Computed values

RPBE predicts that a regular Zn-O bond near the interface of amorphous HfO2 on amorphous In3GaZn2O8 (0.4 Å into the amorphous HfO2 from interface 2, total charge 0, reaction: Zn-O + H2 → Zn-H + H-O) (remark: one path at one site in one model; the bonds that change differ from those named; not checked against measurements) has an activation energy of the forward reaction of 0.75 eV, a reverse energy barrier of 0.66 eV and an energy difference between final and initial states, E<sub>f</sub> − E<sub>i</sub> of 0.08 eV.

HISS gives the •C≡Si3 defect near the interface of SiO<sub>2</sub> on polar-face 4H-SiC in model 2 (0.8 Å into the 4H-SiC from interface 2, the C face, (000-1), of 4H-SiC against SiO2, total charge 0, reaction: C• + H2 → C-H + H) (remark: one path at one site in one model; the same calculation in HSE06 missed its lab check) an activation energy of the forward reaction of 0.96 eV, a reverse energy barrier of 0.82 eV and an energy difference between final and initial states, E<sub>f</sub> − E<sub>i</sub> of 0.14 eV.

RPBE predicts that an O vacancy near the HfO<sub>2</sub>/SiO<sub>2</sub>/Si<sub>0.75</sub>Ge<sub>0.25</sub>(001) interface (Si<sub>0.75</sub>Ge<sub>0.25</sub> strained to Si) (0.3 Å into the Si0.75Ge0.25 from interface 1, the upper (001) face of Si0.75Ge0.25 against SiO2, total charge 0, reaction: Si-Si + H2O → Si-OH + H-Si) (remark: one path at one site in one model; not checked against measurements) has an activation energy of the forward reaction of 3.08 eV, a reverse energy barrier of 1.46 eV and an energy difference between final and initial states, E<sub>f</sub> − E<sub>i</sub> of 1.62 eV.

HISS predicts that a Si dangling bond (backed by three Si) near the interface of SiO2 on Si0.75Ge0.25(001) strained to Si (0.8 Å into the Si0.75Ge0.25 from interface 2, total charge -1, reaction: Si-H + H in a bond of the channel → bare Si + H2) (remark: one path at one site in one model; the bonds that change differ from those named; the reactants have a lower arrangement; the same calculation in HSE06 missed its lab check) has an activation energy of the forward reaction of 1.08 eV.

HSE06 gives near-interface regular oxygen atom, a-Al<sub>2</sub>O<sub>3</sub> on a-InGaZn<sub>4</sub>O<sub>7</sub> (0.1 Å into the amorphous Al2O3 from interface 1, total charge +1, reaction: O-H → H on another O, sought towards the channel's middle) (remark: one path at one site in one model; not checked against measurements) an activation energy of the forward reaction of 0.30 eV, a reverse energy barrier of 0.38 eV and an energy difference between final and initial states, E<sub>f</sub> − E<sub>i</sub> of -0.08 eV.

HISS gives near-interface regular oxygen atom, a-HfO<sub>2</sub> on a-In<sub>2</sub>O<sub>3</sub> (6.5 Å into the amorphous In2O3 from interface 2, total charge +1, reaction: O-H → H on another O, sought towards the channel's middle) (remark: one path at one site in one model; may include a change elsewhere in the stack; the start is hardly a minimum; not checked against measurements) an activation energy of the forward reaction of 0.01 eV and an energy difference between final and initial states, E<sub>f</sub> − E<sub>i</sub> of -1.25 eV.

RPBE gives a regular Si-O bond near the interface of monoclinic HfO2(001) on amorphous SiO2 (0.6 Å into the amorphous SiO2 from interface 1, total charge 0, reaction: Si-O + H2O → Si-OH + H-O) (remark: one path at one site in one model; the bonds that change differ from those named; not checked against measurements) an activation energy of the forward reaction of 1.63 eV, a reverse energy barrier of 1.59 eV and an energy difference between final and initial states, E<sub>f</sub> − E<sub>i</sub> of 0.04 eV.

HISS gives a Si dangling bond (backed by three Si, a centre of the Pb family) near the interface of Si<sub>2</sub>N<sub>2</sub>O/Si(001) (0.8 Å into the Si from interface 1, total charge 0, reaction: Si• + HF → Si-F + H) (remark: one path at one site in one model; the released atom ends up bonded, not free; an end point may not be fully relaxed; the path dips below its start; not checked against measurements) an activation energy of the forward reaction of 0.93 eV and an energy difference between final and initial states, E<sub>f</sub> − E<sub>i</sub> of -1.20 eV.

HISS predicts that missing O atom near the interface of amorphous SiO<sub>2</sub> with amorphous InGaZnO<sub>4</sub>, atomistic model 2 (1.2 Å into the amorphous InGaZnO4 from interface 1, total charge +2, reaction: H in the O vacancy + H on a nearby anion → the vacancy + H2) (remark: one path at one site in one model; the reactants have a lower arrangement; not checked against measurements) has an activation energy of the forward reaction of 1.06 eV and an energy difference between final and initial states, E<sub>f</sub> − E<sub>i</sub> of 0.87 eV.

r2SCAN predicts that Si dangling bond back-bonded to two Si and one O near the HfO<sub>2</sub>/Si(001) interface (0.6 Å into the Si from interface 2, the lower (001) face of Si against HfO2, total charge +1, reaction: Si-H + H in a bond of the channel → bare Si + H2) (remark: one path at one site in one model; the same calculation in HSE06 missed its lab check) has an activation energy of the forward reaction of 1.05 eV, a reverse energy barrier of 0.68 eV and an energy difference between final and initial states, E<sub>f</sub> − E<sub>i</sub> of 0.37 eV.

HISS gives a Si3≡Si• dangling bond near the SiO<sub>2</sub>/Si(001) interface, model 3 (0.8 Å into the Si from interface 2, total charge +1, reaction: Si-H + H on an anion → bare Si + H2) (remark: one path at one site in one model; the H2 is bound to the site; the reactants have a lower arrangement; the same calculation in HSE06 missed its lab check) an activation energy of the forward reaction of 0.37 eV and an energy difference between final and initial states, E<sub>f</sub> − E<sub>i</sub> of 0.06 eV.

r2SCAN predicts that a near-interface Ga dangling bond backed by three N, Si<sub>3</sub>N<sub>4</sub> on the polar faces of Al<sub>0.25</sub>Ga<sub>0.75</sub>N (0.6 Å into the Al0.25Ga0.75N from interface 1, the metal face, (0001), of Al0.25Ga0.75N against Si3N4, total charge 0, reaction: Ga-H + HF → Ga-F + H2) (remark: one path at one site in one model; the bonds that change differ from those named; the start was held apart, and is no minimum; a doubtful saddle; no saddle lies above both ends; not checked against measurements) has an activation energy of the forward reaction of 0.00 eV.

HSE06 gives near-interface oxygen vacancy in a-HfO<sub>2</sub>/a-InGaZn<sub>4</sub>O<sub>7</sub> (6.7 Å into the amorphous InGaZn4O7 from interface 1, total charge +2, reaction: H in the O vacancy + H on a nearby anion → the vacancy + H2) (remark: one path at one site in one model; the reactants have a lower arrangement; not checked against measurements) an activation energy of the forward reaction of 0.55 eV and an energy difference between final and initial states, E<sub>f</sub> − E<sub>i</sub> of 0.15 eV.

HISS gives a regular O atom near the interface of amorphous Al2O3 on amorphous In3GaZn2O8 (2.1 Å into the amorphous Al2O3 from interface 2, total charge +1, reaction: O-H → H on another O, sought towards the channel's middle) (remark: one path at one site in one model; an end point may not be fully relaxed; not checked against measurements) an activation energy of the forward reaction of 0.84 eV, a reverse energy barrier of 0.24 eV and an energy difference between final and initial states, E<sub>f</sub> − E<sub>i</sub> of 0.60 eV.

r²SCAN+rVV10 predicts that a Ga dangling bond (backed by three N) near the interface of SiO2 on the polar faces of GaN (0.7 Å into the GaN from interface 1, the Ga face, (0001), of GaN against SiO2, total charge 0, reaction: Ga• + H2 → Ga-H + H) (remark: one path at one site in one model; the released atom ends up bonded, not free; not checked against measurements) has an activation energy of the forward reaction of 0.82 eV, a reverse energy barrier of 0.21 eV and an energy difference between final and initial states, E<sub>f</sub> − E<sub>i</sub> of 0.61 eV.

r2SCAN gives a Si dangling bond (backed by three N) near the interface of Si3N4 on the polar faces of GaN (1.0 Å into the amorphous Si3N4 from interface 2, the N face, (000-1), of GaN against Si3N4, total charge 0, reaction: Si-H → bare Si + H on a nearby anion) (remark: one path at one site in one model; the bonds that change differ from those named; not checked against measurements) an activation energy of the forward reaction of 1.85 eV, a reverse energy barrier of 0.54 eV and an energy difference between final and initial states, E<sub>f</sub> − E<sub>i</sub> of 1.31 eV.

HISS predicts that an O-vacancy defect close to the Al<sub>2</sub>O<sub>3</sub>-on-In<sub>0.5</sub>Ga<sub>0.5</sub>As(001) interface (In<sub>0.5</sub>Ga<sub>0.5</sub>As termination: As) (1.8 Å into the amorphous Al2O3 from interface 1, the upper As-terminated (001) face of In0.5Ga0.5As against Al2O3, total charge +1, reaction: H in the O vacancy → the vacancy + H on a nearby anion) (remark: one path at one site in one model; an end point may not be fully relaxed; may include a change elsewhere in the stack; more than one step, with one saddle converged; not checked against measurements) has an activation energy of the forward reaction of 1.49 eV.

r2SCAN predicts that near-interface regular oxygen atom, a-HfO<sub>2</sub> on a-InGaZnO<sub>4</sub> (0.0 Å into the amorphous HfO2 from interface 1, total charge +1, reaction: O-H → H on another O, sought towards the channel's middle) (remark: one path at one site in one model; may include a change elsewhere in the stack; not checked against measurements) has an activation energy of the forward reaction of 0.32 eV, a reverse energy barrier of 0.28 eV and an energy difference between final and initial states, E<sub>f</sub> − E<sub>i</sub> of 0.04 eV.

r2SCAN predicts that the •Si≡Si3 defect near the Al<sub>2</sub>O<sub>3</sub>/Si(001) interface (0.9 Å into the Si from interface 1, the upper (001) face of Si against Al2O3, total charge 0, reaction: Si-H + HF → Si-F + H2) (remark: one path at one site in one model; the bonds that change differ from those named; not checked against measurements) has an activation energy of the forward reaction of 1.80 eV, a reverse energy barrier of 1.84 eV and an energy difference between final and initial states, E<sub>f</sub> − E<sub>i</sub> of -0.04 eV.

r2SCAN gives a near-interface Ge dangling-bond defect backed by one Ge and two Si at SiO<sub>2</sub> on relaxed Si<sub>0.25</sub>Ge<sub>0.75</sub>(001) (0.9 Å into the Si0.25Ge0.75 from interface 1, total charge +1, reaction: Ge-H + H in a bond of the channel → bare Ge + H2) (remark: one path at one site in one model; the same calculation in HSE06 missed its lab check) an activation energy of the forward reaction of 0.94 eV, a reverse energy barrier of 0.25 eV and an energy difference between final and initial states, E<sub>f</sub> − E<sub>i</sub> of 0.69 eV.

HSE06 gives the •Ge≡Ge3 defect near the GeO<sub>2</sub>/Ge(001) interface (1.5 Å into the Ge from interface 2, total charge +1, reaction: Ge-H + H on an anion → bare Ge + H2) (remark: one path at one site in one model; the reactants have a lower arrangement; not checked against measurements) an activation energy of the forward reaction of 1.48 eV.

HSE06 predicts that Si dangling bond with two N and one O back bonds near the Si(001)/Si<sub>4</sub>O<sub>5</sub>N<sub>2</sub> interface (1.9 Å into the amorphous Si4O5N2 from interface 1, total charge 0, reaction: Si-H + NH3 → Si-NH2 + H2) (remark: one path at one site in one model; a route with other bond changes is lower; an end point may not be fully relaxed; more than one step, with one saddle converged; the path dips below its start; not checked against measurements) has an activation energy of the forward reaction of 2.38 eV.

r2SCAN predicts that an O vacancy near the interface in HfO<sub>2</sub>/SiO<sub>2</sub>/Si(001) (4.5 Å into the amorphous HfO2 from interface 2, the first interface of SiO2 with HfO2, total charge 0, reaction: the O vacancy + H2 → 2 H on its cations) (remark: one path at one site in one model; not checked against measurements) has an activation energy of the forward reaction of 0.27 eV, a reverse energy barrier of 1.93 eV and an energy difference between final and initial states, E<sub>f</sub> − E<sub>i</sub> of -1.66 eV.

r²SCAN+rVV10 gives an N dangling bond (backed by three Al) near the interface of Al<sub>2</sub>O<sub>3</sub> on Al<sub>0.25</sub>Ga<sub>0.75</sub>N(0001) (1.1 Å into the Al0.25Ga0.75N from interface 2, the N face, (000-1), of Al0.25Ga0.75N against Al2O3, total charge 0, reaction: N• + H2 → N-H + H) (remark: one path at one site in one model; the start was held apart, and is no minimum; the H2 is bound to the site; the released atom ends up bonded, not free; a doubtful saddle; no saddle lies above both ends; not checked against measurements) an activation energy of the forward reaction of 0.00 eV.